First-principles data

Task: estimate the r2SCAN+D3(BJ) result for SeO2 (space group I41/amd).
Answer: energy relative to the P1 structure 483.2 meV/atom

Q: What does TM give for MoSeTe (space group P-3m1) (remark: doubtful: it includes the strain energy of another functional's geometry)?
A: The energy relative to the P1 structure is -59.70 meV/atom.